First-principles data

SevenNet-0 (machine-learned potential) predicts that monoclinic As1 S5 Zr4 (space group C2/m) has a ΔH$_f$ of -1.5 eV/atom. PBEsol predicts that D022 VPt$_3$ has a DOS near E$_F$ (about ±0.4 eV) of 0.948 states/eV per atom, a DOS spin polarization near E$_F$ of 16.87 % and a largest atomic spin magnetic moment of 0.506 μ_B. Experimentally, VPt3 (phase not stated) has an ordered moment of 1 μB (for V, 1.7 K, atomically ordered).